Calculated properties

An O atom (bonded to C and Si; one of 3 alike) of intact adsorbed Si(OEt)4 on bare Cu(111) (coverage 0.67 per nm²) was studied in r²SCAN+rVV10, where its internuclear distance of the oxygen-carbon bond equals 1.45 Å, its internuclear distance of the oxygen-silicon bond equals 1.63 Å and its height above the topmost non-hydrogen atom of the adsorbate-free surface equals 2.5 Å.